Calculated properties

TiAl (110) on top of Sr3Ti2O7 (001)
functional: r2SCAN+rVV10
minimum interfacial distance: 1.90 Å
interface dipole barrier: 2.86 eV

cubic TaN (100) on top of hexagonal BN (0001)
functional: r2SCAN+rVV10
remark: this method failed a lab check: work of separation
ideal work of separation (W_sep): 0.528 J/m^2

Rh (111)/KNdTe2 (0001) stack
functional: r2SCAN+rVV10 with HSE06 band edges
remark: this method failed a lab check: a barrier's change between two metals on one substrate; 4f levels left out
electron Schottky barrier: 1.76 eV
hole Schottky barrier: -0.174 eV

MgO (100) on top of Cs2Se3 (010)
functional: r2SCAN+rVV10
ideal work of separation (W_sep): 0.335 J/m^2
minimum interfacial distance: 3.05 Å
interface dipole barrier: 1.19 eV